formula, method, remark, "E_th (thermochemical, 0 K) [eV]"
reaction SO₂F₂(g) + e⁻ → SOF₂⁻(g) + O(g), CCSD(T)//ωB97X-D3(BJ), not checked against measurements, 3.12
the gas-phase dissociative ionization e⁻ + Si(SiH3)F3 → SiF3⁺ + SiH3 + 2 e⁻, B2GP-PLYP-D3(BJ)//ωB97X-D3(BJ), not checked against measurements, 12.60
gas-phase dissociative electron attachment e⁻ + AsHMe2 → AsHMe + CH3⁻, PBE0-D3(BJ)//ωB97X-D3(BJ), not checked against measurements, 2.73
formation of the Fe(CO)₄⁺/F⁻ ion pair in electron collisions with free FeF(CO)₄ molecules, PBE0-D3(BJ)//ωB97X-D3(BJ), not checked against measurements; a ground state's spin is unsure, 7.72